alpha-Al2O3, Al-site Hg (Hg_Al), net spin 1 μB at charge +2 and 2 μB at charge +1 by DD-r2SCAN (remark: such values missed their lab check) => full width at half maximum of the emission band at 0 K for electron capture at charge +2 0.72 eV
monoclinic ZrO2 (P21/c), Bi on Zr's site, net spin 1 μB at charge 0 and 0 μB at charge -1 by DD-r2SCAN (remark: one charge is never the lowest (negative U); such values missed their lab check) => full width at half maximum of the emission band at 0 K for electron capture at charge 0 0.60 eV
quartz (SiO2) (P3221), Ge–vacancy complex (Ge_Si–V_O), net spin 1 μB at charge +1 and 0 μB at charge 0, in a metastable form at charge +1 by HSE06 (remark: one charge is never the lowest (negative U); such values missed their lab check) => full width at half maximum of the emission band at 0 K for electron capture at charge +1 0.76 eV
anatase TiO2 (I41/amd), Cr on Ti's site, net spin 1 μB at charge +3 and 2 μB at charge +2 by HISS (remark: the same atoms are lower as another defect; the spin is unsure; such values missed their lab check) => full width at half maximum of the emission band at 0 K for electron capture at charge +3 0.58 eV
bixbyite Sc2O3, O-site N (N_O), net spin 1 μB at charge +2 and 0 μB at charge +1 by DD-r2SCAN (remark: such values missed their lab check) => full width at half maximum of the emission band at 0 K for electron capture at charge +2 0.67 eV, photoluminescence linewidth at 0 K for recombination of a valence-band hole with the defect in charge state +1 0.68 eV
wurtzite AlN (P63mc), Ca on Al's site next to a vacancy of Al, net spin 1 μB at charge +1 and 0 μB at charge 0 by r2SCAN (remark: the same atoms are lower as another defect; such values missed their lab check) => full width at half maximum of the emission band at 0 K for electron capture at charge +1 0.48 eV
zircon (ZrSiO4), O vacancy (V_O), net spin 1 μB at charge -1 and 0 μB at charge -2, in a metastable form at charge -1 by DD-r2SCAN (remark: the spin is unsure; a lower electronic state was found; such values missed their lab check) => photoluminescence linewidth at 0 K for recombination of a valence-band hole with the defect in charge state -2 0.52 eV
wurtzite BeO (P63mc), interstitial H, net spin 0 μB at charge +1 and 1 μB at charge 0, in a metastable form at charge 0 by DD-r2SCAN (remark: one charge is never the lowest (negative U); such values missed their lab check) => photoluminescence linewidth at 0 K for recombination of a valence-band hole with the defect in charge state 0 1.24 eV